| formula | symmetry | system | experiment | functional | remark | result |
|---|---|---|---|---|---|---|
| cubic CdSc2S4 | #227 | - | band gap 2.3 eV (spinel) | r2SCANh | - | computed energy gap 1.97 eV |
| orthorhombic Sm3GaO6 | #36 | - | - | G₀W₀@r2SCAN | 4f levels left out | computed Eg^G₀W₀ 5.86 eV |
| tetragonal FeCd3In8Sn4As16 | #119 | - | - | r2SCAN+rVV10 | - | modulus of elasticity in shear 27 GPa; E 70 GPa |
| monoclinic Mg2Nb2O7 | #14 | - | - | DFT (r2SCAN) | - | ΔEf -2.92 eV/atom |
| hexagonal La5Ru19Sb12 | #189 | - | - | DFT (r2SCAN) | - | modulus of elasticity in shear 50 GPa; E 135 GPa |
| trigonal BaSr2O3 | #164 | - | - | hybrid DFT (HSE06) | - | computed lowest direct bandgap 4.17 eV; D_calc 5.42 g/cm3; decomposition energy ΔEd (compound minus competing phases) 20 meV per atom |
| tetragonal Ti8NiCu3 | #123 | - | - | DFT (r2SCAN) | - | volume 15.0 Å³/atom |
| tetragonal Fe11Co5 | #123 | - | - | DFT (r2SCAN) | - | average energy of a set of vacancies 1.88 eV |
| monoclinic Ge(TeO3)2 | #14 | - | - | G₀W₀@r2SCAN, before the exciton | - | computed QP gap Eg (G₀W₀, no e–h interaction) 6.28 eV |
| trigonal Ba8Bi15AsO48 | #149 | - | - | DFT (r2SCAN) | - | ΔEf -1.51 eV/atom |
| NiTeO3 | Pnma | (001) surface | - | r2SCAN+U+rVV10 | - | surface energy σ 0.69 J/m2 |
| sillenite-type Bi12GeO20 | - | - | - | the study of doping limits (r2SCAN, against HSE06's band edges) | - | upper limit of the Fermi level under n-type doping, measured down from the CBM 0.62 eV; p-type doping limit above the VBM 1.21 eV |